Simulation summary

formula; space group; system; theory; remark; result; expt.
Mo4S3Se2Te3; Pm; neutral O interstitial, 24-atom cell; r2SCAN+rVV10; -; "computed largest eigenvalue gap in the neighborhood of the Fermi level 0.768 eV; computed energy gap between occupied and unoccupied states 0.768 eV"; -
CaRh4P3; P4/mmm; neutral P-on-Ca antisite, 32-atom cell; SCAN+rVV10; -; near-Fermi-level density of states (DOS, window half-width ≈ 0.4 eV) 0.362 states/eV per atom; -
AlCoMnB2(010) surface; Amm2; film 5.8 angstroms in thickness; PBEsol; -; work function Φ 4.83 eV; -
RuCoZr2Hf2Si4; Cm; -; MACE-MPA-0 (machine-learned potential); -; "GH 90.65 GPa; Young's modulus E in the Hill approximation 228.3 GPa; frequency of the highest optical mode at Γ in the computed cell 412.2 1/cm; HfZrCoSi2–HfZrRuSi2 mixing energy (C2/m endmembers as reference) 6.927 meV per atom; Voigt-Reuss-Hill Poisson ratio ν_VRH 0.259; polycrystalline longitudinal elastic wave velocity vl 5.798 km/s"; -
Co3Nb; Pmmn; -; TM; -; magnetic moment 0.45 μB per atom; Co3Nb (C15, Fd-3m): saturation moment per atom 0.128 μB
WCa3N3(0001) surface; P6_3/m; film 5.0 angstroms in thickness; PBEsol; -; near-Fermi-level density of states (DOS, window half-width ≈ 0.2 eV) 0.663 states/eV per atom; -
Bi2BaO6(10-11) surface; P-31m; film 3.7 angstroms in thickness; SevenNet-0+D3(BJ) (machine-learned potential); -; surface energy γ 0.76 J/m^2; -
SnPbS2; P2_1/c; -; BEEF-vdW; doubtful: it includes the strain energy of another functional's geometry; ΔHf -0.56 eV atom⁻¹; -
Zn6Zr5Y; Immm; neutral missing Zn atom (v_Zn) (next to 1 Y, 6 Zn and 7 Zr), 24-atom supercell, elemental reference states; SevenNet-0 (machine-learned potential); -; ΔEf 1.52 eV; -
SnSc2N(11-20) surface; R-3m; film 9.8 angstroms in thickness; PBEsol; -; near-Fermi-level density of states (DOS, window half-width ≈ 0.2 eV) 0.494 states/eV per atom; -
Ti4W; P21/m; (001) surface, 20.7 Å film; HSE06; doubtful: it includes the strain energy of another functional's geometry; surface energy γ 2.15 J/m^2; -
Mo3TiSe3Te5; P1; Sb substituting for Se (Sb_Se) (next to 1 Mo and 2 Ti), 1 of 6 replaced; LDA; doubtful: it includes the strain energy of another functional's geometry; ΔE_sub 1.96 eV; -